Computed values

Q: What does LAK with a full core hole on r²SCAN geometries give for an O atom (neighbours Ga at 1.86 Å (which has 4 O), Zn at 1.94 Å (4 O), In at 2.09 Å (5 O)) in amorphous InGaZnO4 generated with a cooling rate of 3 K/ps (sample 1, generated by quenching, no defect introduced, smeared by 1 eV, energy axis anchored to the peak position measured for ZnO) (remark: such values missed their lab check; a learned potential made the glass)?
A: The E_onset (O K-edge, σ = 0.25 Mb) is 531.81 eV, the center of mass of the O K-edge XAS spectrum between 528 and 548 eV is 538.48 eV, the 1st peak energy in O K-XANES (of 3 peaks) is 533.4 eV, the E_peak (O K-edge XAS, 2nd of 3 peaks) is 537.5 eV and the energy of the 3rd of 3 peaks in the O K-edge XAS spectrum is 543.4 eV.

Task: estimate the ωB97M-V/SMD//B3LYP-D4 result for the sixth transition state in the aqueous cleavage of the Si-N bond of Si(NH2)F2-N(SiH3)2 (a cluster model of silicon nitride) by water (helped by H3PO4) (3 further explicit waters, etchant at 1 mol/L, associative path; at this point: Si-N breaks).
Answer: Wiberg bond order (WBO) of the silicon–nitrogen bond to the leaving group 0.12, q_IAO(central Si) 2.01 e and IAO atomic charge on the departing N atom -1.17 e

Task: estimate the HISS + transition-state theory with a kT/h prefactor result for V_O near the interfaces of SiO2 on polar-terminated GaN (0.7 Å into the amorphous SiO2 from interface 1, the Ga face, (0001), of GaN against SiO2, total charge +1, reaction: H in the O vacancy → the vacancy + H on a nearby anion) (remark: one path at one site in one model; not checked against measurements).
Answer: log10(k_f/s⁻¹) with zero-point energy correction at 125 °C -18.0, log10(k_f/s⁻¹) with zero-point energy correction at 400 °C -5.1, log10(k_rev/s⁻¹) with zero-point energy correction at 125 °C -8.4 and log10(k_rev/s⁻¹) with zero-point energy correction at 400 °C 0.5

Q: What does DFT-LDA give for wurtzite GaN with La on 33.3% of the cation sites ((0001) film at +2% biaxial strain, one quasi-random Ga32La16N48 cell, single domain) (remark: not checked against measurements)?
A: The elastic constant C11 is 172 GPa, the elastic constant C12 is 97 GPa, the elastic constant C13 is 97 GPa, the elastic constant C33 is 190 GPa and the elastic constant C44 is 41 GPa.

Q: What does ωB97M-V//ωB97X-D3(BJ) give for the gas-phase reaction HfCpCl3 + cyclo[CH2SiH2CH2SiH2] → Hf(CH2SiH2CH2SiH2Cl)CpCl2 (second reactant: a molecular model of a carbosilane ring of two Si; surface modeled: a low-k organosilicate) (remark: another of the model's groups binds in the highest saddle, which may lie too low)?
A: The transmission coefficient κ (Eckart tunneling, highest TS, 100 °C) is 1, the transmission coefficient κ (Eckart tunneling, highest TS, 200 °C) is 1, the transmission coefficient κ (Eckart tunneling, highest TS, 300 °C) is 1 and the transmission coefficient κ (Eckart tunneling, highest TS, 400 °C) is 1.

Q: What does RPBE ΔSCF on r²SCAN+rVV10 geometries give for a Cl atom (bonded to Al, and to Ir of the surface; one of 2 alike) of intact adsorbed AlCl3 on clean Ir(111) (surface coverage 0.98 nm⁻²) (remark: its lab check passed, but had no case like this)?
A: The Cl 2p3/2 BE (vs. E_F, one-point calibration to experiment) is 198.49 eV.

Task: estimate the HSE06 hybrid DFT result for an As substitutional adjacent to a Zn substitutional in diamond cubic Si (charge 0, spin 1/2, about Cs symmetry, nucleus: Si with 1 Zn at 2.34 Å and 3 Si at 2.34 Å, 3.96 Å from the atom with the most spin) (remark: rough, as it's sensitive to the k-mesh; the isotropic part lacks core polarization).
Answer: smallest-magnitude principal value of the ²⁹Si hyperfine tensor 8.91 MHz, ²⁹Si principal hyperfine coupling constant (intermediate in magnitude) 11.8 MHz and silicon-29 hyperfine interaction along the principal axis of strongest coupling 12.4 MHz

Q: What does PBE0-D3(BJ)//ωB97X-D3(BJ) give for dissociative electron attachment to gas-phase SiH3(NC4H8) producing SiH3⁻ and NC4H8 (ligand: pyrrolidino) (remark: not checked against measurements)?
A: The 0 K thermochemical threshold energy is 2.24 eV.

Q: What does r²SCAN+rVV10 give for the reaction [C4H7O2]* + Ru(tmm)(CO)3 → [C4H7O2]Ru(tmm)(CO)2* + CO (Ru(tmm)(CO)3 = tricarbonyl(trimethylenemethane)ruthenium) at a full inhibitor layer of butanoic acid (bound by nPrCOOH + NH2* → C4H7O2* + NH3; 4.3 per nm²) on a-Si3N4 slab terminated by NH2 (4.3 nm⁻²) and NH (4.3 nm⁻²) (1.16 nm² supercell) (remark: not checked against measurements; its edge-sharing tetrahedra may be unusually reactive; one patch of a glass that a learned potential made; the slab has a lower form)?
A: The TS energy relative to separated reactants is 1.72 eV, the transition-state energy relative to the adsorbed state is 2.28 eV, the final-state energy with products adsorbed, relative to reactants at infinite separation is 1.65 eV and the ΔE_rxn (separated reactants → separated products) is 1.48 eV.

Q: What does RPBE ΔSCF on r²SCAN+rVV10 geometries give for a surface Ru atom (bonded to O and 9 Ru, and to O of the adsorbate; 1.1 Å below the adsorbate-free surface's top heavy atom) beside adsorbed atomic O on Ru(0001)-(2×2) with 0.25 ML of O in hcp sites (surface coverage 0.99 nm⁻²) (remark: a bond of the surface opens)?
A: The Ru 3d5/2 BE (vs. E_F, one-point calibration to experiment) is 280.29 eV and the binding energy offset of the ruthenium 3d5/2 photoemission peak from the substrate's own peak is 0.30 eV.

Task: estimate the transition-state theory on rev-vdW-DF2//r²SCAN+rVV10 result for H2O adsorbed on a full inhibitor layer of ethanol (bound by EtOH + OH* → C2H5O* + H2O; 5.9 per nm²) on amorphous HfO2 with 6.7 OH per nm² (1.19 nm² cell) (remark: r2SCAN+rVV10 missed its lab check on layers' densities and losses; one patch of a glass that a learned potential made; the reference surface relaxed to a lower form).
Answer: activation energy of non-dissociative desorption at 250 °C (Arrhenius) 0.86 eV, log10 of the first-order rate constant for molecular desorption in s⁻¹ at 150 °C 6.3, log10 of the first-order rate constant for molecular desorption in s⁻¹ at 250 °C 8.3, log10 of the first-order rate constant for molecular desorption in s⁻¹ at 350 °C 9.6 and log10 of the first-order rate constant for molecular desorption in s⁻¹ at 450 °C 10.5

Task: estimate the r²SCAN+rVV10 result for the reaction Hf-O + H2 → Hf-H + H-O of one molecule with one Hf-O bond in amorphous phase of HfSiO4 (one typical site with d(Hf–O) = 2.24 Å, CN(attacked Hf) = 6 O, CN(leaving O) = 1 Si + 2 Hf, angles at O = 104° and 127° to this bond) (remark: barely checked against measurements; a learned potential made the glass; probably about 0.2 eV too low, to judge by coupled cluster on molecules; the search is unsure in glasses with a metal; the attacked bond doesn't fully break).
Answer: transition-state energy relative to the gas-phase molecule and pristine glass 2.10 eV and barrier to reaction from the molecule's energetically most favourable state beside the bond 2.18 eV